DFT results

DFT-r2SCAN run on Y2NiGe4 (Amm2) finished: yttrium 4d density of states at the Fermi energy per eV per yttrium atom = 0.39, nickel 3d density of states at the Fermi energy per eV per nickel atom = 0.37, germanium 4s density of states at the Fermi energy per eV per germanium atom = 0.031, germanium 4p density of states at the Fermi energy per eV per germanium atom = 0.22
r²SCAN+rVV10 run on EuBi3O4Cl3 (I4mm) finished: europium 5d density of states at the Fermi energy per eV per europium atom = 0.053, europium 4f density of states at the Fermi energy per eV per europium atom = 3.63, bismuth 6s density of states at the Fermi energy per eV per bismuth atom = 0.008, bismuth 6p density of states at the Fermi energy per eV per bismuth atom = 0.15, oxygen 2p density of states at the Fermi energy per eV per oxygen atom = 0.028, chlorine 3p density of states at the Fermi energy per eV per chlorine atom = 0.020
DFT-r2SCAN run on Fe9ZnGe2 (I4/mmm) finished: iron 3d density of states at the Fermi energy per eV per iron atom = 0.50, zinc 3d density of states at the Fermi energy per eV per zinc atom = 0.014, germanium 4s density of states at the Fermi energy per eV per germanium atom = 0.051, germanium 4p density of states at the Fermi energy per eV per germanium atom = 0.25
DFT-r2SCAN run on Y5Si4 (P4_12_12) finished: yttrium 4d density of states at the Fermi energy per eV per yttrium atom = 1.12, silicon 3p density of states at the Fermi energy per eV per silicon atom = 0.22
DFT-r2SCAN run on CrRh5Zn4 (P4/mmm) finished: chromium 3d density of states at the Fermi energy per eV per chromium atom = 0.73, rhodium 4d density of states at the Fermi energy per eV per rhodium atom = 0.69, zinc 3d density of states at the Fermi energy per eV per zinc atom = 0.019
DFT-r2SCAN run on Fe3Co2Ni3 (Immm) finished: iron 3d density of states at the Fermi energy per eV per iron atom = 0.47, cobalt 3d density of states at the Fermi energy per eV per cobalt atom = 0.79, nickel 3d density of states at the Fermi energy per eV per nickel atom = 0.38
r²SCAN+rVV10 run on Y5AlBi2 (Pnma) finished: yttrium 4d density of states at the Fermi energy per eV per yttrium atom = 0.63, aluminum 3p density of states at the Fermi energy per eV per aluminum atom = 0.20, bismuth 6s density of states at the Fermi energy per eV per bismuth atom = 0.004, bismuth 6p density of states at the Fermi energy per eV per bismuth atom = 0.047
DFT-r2SCAN run on In3Ga12Sn (P4/mmm) finished: indium 5s density of states at the Fermi energy per eV per indium atom = 0.10, indium 5p density of states at the Fermi energy per eV per indium atom = 0.26, gallium 4s density of states at the Fermi energy per eV per gallium atom = 0.10, gallium 4p density of states at the Fermi energy per eV per gallium atom = 0.29, tin 5s density of states at the Fermi energy per eV per tin atom = 0.099, tin 5p density of states at the Fermi energy per eV per tin atom = 0.29
DFT-r2SCAN run on Pd3CdH (Pm-3m) finished: palladium 4d density of states at the Fermi energy per eV per palladium atom = 0.60, cadmium 4d density of states at the Fermi energy per eV per cadmium atom = 0.019, hydrogen 1s density of states at the Fermi energy per eV per hydrogen atom = 0.093
DFT-r2SCAN run on LaMgPd4Sn2 (R-3m) finished: lanthanum 5d density of states at the Fermi energy per eV per lanthanum atom = 0.86, lanthanum 4f density of states at the Fermi energy per eV per lanthanum atom = 0.080, palladium 4d density of states at the Fermi energy per eV per palladium atom = 0.26, tin 5s density of states at the Fermi energy per eV per tin atom = 0.052, tin 5p density of states at the Fermi energy per eV per tin atom = 0.65
DFT-r2SCAN run on La6YAg5 (Cmmm) finished: lanthanum 5d density of states at the Fermi energy per eV per lanthanum atom = 1.03, lanthanum 4f density of states at the Fermi energy per eV per lanthanum atom = 0.10, yttrium 4d density of states at the Fermi energy per eV per yttrium atom = 0.86, silver 4d density of states at the Fermi energy per eV per silver atom = 0.071
DFT-r2SCAN run on MnSiB (P21/m) finished: manganese 3d density of states at the Fermi energy per eV per manganese atom = 0.25, silicon 3p density of states at the Fermi energy per eV per silicon atom = 0.028, boron 2p density of states at the Fermi energy per eV per boron atom = 0.017